{"formula": "[Au(C3H4N2)2]+ in water", "case": "linear, singlet, ligand bound by 2 ring N, protonated at ring N ×2; ligand, in any protonation state: imidazole", "xc": "ωB97M-V/SMD//B3LYP-D4 with no outer waters", "Au–N(ring) WBI": 0.40}